Computed values

Calculations on tetragonal TiZnZr in P4/nmm with r2SCAN+SOC yield a volume of 18.1 Å³/atom.

Calculations on tetragonal CdTi2 in I4/mmm with LDA+SOC yield a calculated band gap of 0.00 eV.

With DFT (LDA), we obtain for monoclinic AlAsGa2SSe2 in Cm a volume of 22.9 Å³/atom.

With DFT-PBEsol, we obtain for triclinic Ge4OS7 in P1 a lowest optical phonon at the zone centre (negative if imaginary) of 46.51 cm⁻¹.

Calculations on monoclinic GaLaSe2 in P21 with PET-OMAD-S (machine-learned potential) yield a shear modulus (Hill average) of 28.87 GPa, a Young's modulus (Hill average) of 72.98 GPa, a Poisson's ratio (Hill average) of 0.264, a longitudinal speed of sound in a polycrystal of 3.780 km/s, a transverse speed of sound in a polycrystal of 2.141 km/s and an elastic Debye temperature of 245.2 K.

With WC, we obtain for tetragonal ordered Mg0.5Cd0.25Zn0.25Te in P-4m2 ((110)-plane biaxial strain: +3%) a volume of 33.2 Å³/atom.

With hybrid DFT (HSE06), we obtain for rhombohedral Co2LaSi in R-3m a density of states within about 0.2 eV of the Fermi level of 0.403 states/eV per atom, a mean Fermi velocity of 4.462 10⁵ m/s, a shear modulus (Hill average) of 37.05 GPa, a Young's modulus (Hill average) of 100.0 GPa, an elastic constant C11 of 207.8 GPa and an elastic constant C12 of 61.02 GPa.

With PET-MAD-S 1.6 (machine-learned potential), we obtain for BaSrMg in Imma a lowest optical phonon at the zone centre (negative if imaginary) of 23.49 cm⁻¹.